Within r2SCAN, Ti3Mo2Al (P4/mmm) is found to have an elastic stiffness C11 of 233 GPa, an elastic stiffness C12 of 124 GPa, an elastic stiffness C13 of 107 GPa, an elastic stiffness C33 of 225 GPa, an elastic stiffness C44 of 18.3 GPa and an elastic stiffness C66 of 64.1 GPa.